Simulation summary

Compound & Case & Theory & Remark & Harmonic wavenumber [cm-1] \\
\hline
α-cristobalite SiO$_2$(101) surface with 4.9 single silanol groups per nm² & band of the C-O stretch of O bonded to C and Hf (mixed with the Si-O stretch of O bonded to Hf and Si; the lower in wavenumber of 2 such; one mode per cell) at the reacting site after the step O-HfCl3* + iPrOH → O-HfCl2(OiPr)* + HCl (earlier: HfCl4 binds at O-H and loses Cl as HCl), 1.6 nm² per periodic cell & rev-vdW-DF2 & such values missed their lab check in r2SCAN+rVV10; the product may have lower forms & 1000 \\